Simulation summary

When Ir and W on each other's sites in D019 WIr3 in P63/mmc (charge: 0) is calculated with DFT-r2SCAN, the close anti-site pair energy is 1.57 eV.

We ran r²SCAN+rVV10 on Al and Cd on each other's sites in CdAlBiTe in R3m (charge: 0) and found that its close anti-site pair energy is 0.43 eV.

We ran DFT-r2SCAN on Cu and Ge on each other's sites in CuGeO3 in #148 (charge: 0) and found that its close anti-site pair energy is 3.78 eV.

We ran DFT-r2SCAN on Pd and Si on each other's sites in YPd2Si2 in I4/mmm (charge: 0) and found that its close anti-site pair energy is 1.77 eV.